Calculated properties

Q: What does vdW-DF2 give for hexagonal PbZnSe2 (space group P6_3mc, No. 186)?
A: The theoretical smallest direct gap is 1.184 eV.